First-principles data

amorphous SiO2 between TiN(001) electrodes with 1.7 more O per nm², Si atom (bonded to 3 O at 1.62 to 1.72 Å and 1 Si at 2.36 Å; 1.3 Å from the defect's centre; 3.5 Å into the amorphous SiO2 from the electrode's outer plane) at an O vacancy (3.8 Å into the amorphous SiO2 from the electrode's outer plane) in a stack; r2SCAN ΔSCF (remark: atoms' shifts narrowly missed their lab check; one small model of the interface; the oxide's binding energies are probably too high); Si 2p CEBE (zero at EF, scale calibrated to one measured line) 102.98 eV
Si3N4/GaN structure with polar interfaces, mean line of the regular Si atoms inside the amorphous Si3N4 in a stack; r2SCAN ΔSCF on HSE06 geometries (remark: one small model of the interface); Si 2p line position on the binding-energy scale (GaN VBM at zero, calibrated to one measured line) 100.55 eV
HfO2 on (001)-oriented Si, mean line of the regular Si atoms inside the Si in a stack; r2SCAN ΔSCF on HSE06 geometries (remark: one small model of the interface); Si 2p BE (vs. Si VBM, calibrated to one measured line) 99.31 eV
film of HfO2 on SiO2-covered Si(110), mean line of the regular Si atoms inside the Si in a stack; PBEsol ΔSCF on HSE06 geometries (remark: one small model of the interface); Si 2p BE (vs. Si VBM, calibrated to one measured line) 99.57 eV